Computed values

Formula & Space group & System & Functional & Electron affinity (EA) [eV] \\
\hline
CdZn4SeTe4 & R3m & (11-20) surface, 8.6 Å film & DFT-LDA & 3.73 \\